Formula; Symmetry; Case; Functional; Remark; Result
m-hafnia; -; complex of carbon substituting for oxygen and lanthanum substituting for hafnium, on the O site with 4 Hf neighbours at a mean 2.20 Å, net spin 1 μB at charge 0 and 0 μB at charge -1; DD-r²SCAN; -; "transition level ε(0/-) measured from the VBM 3.75 eV; transition level ε(0/-) measured down from the CBM 2.83 eV"
corundum-type gallium(III) oxide; -; silver interstitial defect; DFT-HSE06; "a lower state may be missing; less sure for a partly filled d or f shell; the carriers may be the host's own; a charge may not be stable; the host's gap may be too narrow; the guest may have taken a host atom's site; this method missed its lab check"; "transition level ε(4+/3+) measured from the VBM 0.40 eV; transition level ε(4+/3+) measured down from the CBM 4.24 eV"
diamond cubic silicon; -; complex of a substitutional bismuth impurity and interstitial silicon, net spin 1 μB at charge +2 and 0 μB at charge +1, in a metastable form at charge +1; HISS; "one charge is never the lowest (negative U); it has rearranged away from the named sites; the pair isn't bound at some charges; this method missed its lab check"; "transition level ε(2+/+) measured from the VBM 0.63 eV; transition level ε(2+/+) measured down from the CBM 0.79 eV"
ordered AlSb0.125As0.875; F-43m; iridium substituting for aluminum, an ordered alloy, on the 16e site with 3 As + 1 Sb neighbours at a mean 2.49 Å; r²SCAN with HSE06 band edges; "spin-orbit coupling matters here, and is left out; less sure for a partly filled d or f shell; a charge may not be stable"; "transition level ε(2+/+) measured from the VBM 0.26 eV; transition level ε(2+/+) measured down from the CBM 1.39 eV"